Computed values

| Compound | Symmetry | Case | Functional | Result |
|---|---|---|---|---|
| MnFe3P4 | Pmm2, No. 25 | - | DFT (r2SCAN) | lowest optical-branch frequency at the BZ center (negative for an imaginary mode) -166.5 1/cm |
| Li2Tl2SiS6 | Cc, No. 9 | - | SevenNet-0 (machine-learned potential) | lowest optical-branch frequency at the BZ center (negative for an imaginary mode) 26.01 1/cm |
| LiTaIrAl | F-43m, No. 216 | - | optB86b-vdW | lowest optical-branch frequency at the BZ center (negative for an imaginary mode) 169.1 1/cm |
| Nb3GaC2 | P63/mmc, No. 194 | - | PET-OMAD-S (machine-learned potential) | lowest optical-branch frequency at the BZ center (negative for an imaginary mode) 63.00 1/cm |
| VSnPtTe6 | Cm | - | MACE-MPA-0 (machine-learned potential) | lowest optical-branch frequency at the BZ center (negative for an imaginary mode) 38.94 1/cm |
| Ag2FeCuBi2O8 | P-4, No. 81 | - | PET-OMat-S (machine-learned potential) | lowest optical-branch frequency at the BZ center (negative for an imaginary mode) -136.7 1/cm |
| La2CoSn | Pnma, No. 62 | - | MACE-MPA-0 (machine-learned potential) | lowest optical-branch frequency at the BZ center (negative for an imaginary mode) 36.28 1/cm |
| PdPtSi2 | Pmc21 | - | hybrid DFT (HSE06) | lowest optical-branch frequency at the BZ center (negative for an imaginary mode) 52.12 1/cm |
| RuNi2Ge4 | R-3m, No. 166 | - | PET-OMat-S (machine-learned potential) | lowest optical-branch frequency at the BZ center (negative for an imaginary mode) 93.32 1/cm |
| Mg3Al2P4 | C2/c | - | DFT (PBEsol) | lowest optical-branch frequency at the BZ center (negative for an imaginary mode) 94.73 1/cm; one-third of the trace of the high-frequency dielectric tensor 9.430; direction-averaged n(0) 3.071 |
| KInSe | Cmcm | - | DFT (r2SCAN) | lowest optical-branch frequency at the BZ center (negative for an imaginary mode) 54.17 1/cm |
| CuPtNiGa | P4/nmm, No. 129 | - | MACE-MPA-0 (machine-learned potential) | lowest optical-branch frequency at the BZ center (negative for an imaginary mode) 74.67 1/cm |
| C4H6Cl10Si4 | P-1, No. 2 | under 8 GPa | PET-OMAD-S+D3(BJ) (machine-learned potential) | lowest optical-branch frequency at the BZ center (negative for an imaginary mode) 95.74 1/cm |
| Y3Co4As4 | Immm, No. 71 | - | DFT (PBEsol) | lowest optical-branch frequency at the BZ center (negative for an imaginary mode) 61.50 1/cm |
| BaZnPb6 | P4/mmm, No. 123 | - | hybrid DFT (HSE06) | lowest optical-branch frequency at the BZ center (negative for an imaginary mode) 19.11 1/cm |
| LaSH | P-6m2, No. 187 | - | DFT (PBEsol) | lowest optical-branch frequency at the BZ center (negative for an imaginary mode) 207.3 1/cm |
| Lu2Pt5Si2 | P4/mmm, No. 123 | - | DFT (r2SCAN) | lowest optical-branch frequency at the BZ center (negative for an imaginary mode) 70.64 1/cm |
| Sr3Al2Sn4 | C2/m, No. 12 | - | PET-OMat-S (machine-learned potential) | lowest optical-branch frequency at the BZ center (negative for an imaginary mode) 28.13 1/cm |
| ordered W0.6Mo0.4Ru | P4/mmm, No. 123 | - | MACE-MPA-0 (machine-learned potential) | lowest optical-branch frequency at the BZ center (negative for an imaginary mode) 45.96 1/cm |
| Ni8Bi2P | Immm | - | DFT (PBEsol) | lowest optical-branch frequency at the BZ center (negative for an imaginary mode) 64.38 1/cm |
| In6AlSb3As4 | R3m | - | MACE-MPA-0 (machine-learned potential) | lowest optical-branch frequency at the BZ center (negative for an imaginary mode) 25.47 1/cm |
| Sr2IrRhZn4 | Amm2, No. 38 | - | DFT (PBEsol) | lowest optical-branch frequency at the BZ center (negative for an imaginary mode) 59.22 1/cm |
| PbSiCl6 | Fm-3m, No. 225 | - | PET-MAD-S 1.6 (machine-learned potential) | lowest optical-branch frequency at the BZ center (negative for an imaginary mode) -62.11 1/cm |
| AgCu2Al4 | R-3m, No. 166 | - | PET-OMat-S (machine-learned potential) | lowest optical-branch frequency at the BZ center (negative for an imaginary mode) 81.28 1/cm |